C<sub>9</sub>H<sub>6</sub>AuClN<sub>3</sub>PS<sub>3</sub> (#2), at a pressure of 6 GPa by r2SCAN+D4 → calculated energy band gap 2.65 eV
LaInSe<sub>2</sub> (#160) by r2SCAN → hole effective mass (harmonic mean over directions) 0.341 m0
InTiTe<sub>2</sub> (#123) by PBEsol → formation energy -0.25 eV atom⁻¹
LiSbS<sub>2</sub> (#62) by HSE06+D3 (remark: doubtful: two programs disagree under rev-vdW-DF2) → average volume per atom 21.5 Å³ per atom